Computed values

Calculations on atomic N adsorbed on α-cristobalite SiO2(101) with 4.9 Si-H per nm² (coverage 0.61 per nm²) with r2SCAN+rVV10 (remark: at best metastable, as a reacted form is lower in r2SCAN+rVV10; a bond of the surface opens) yield a length of the shortest adsorbate-to-surface N-Si bond of 1.77 Å and a length of the shortest adsorbate-to-surface N-O bond of 1.40 Å.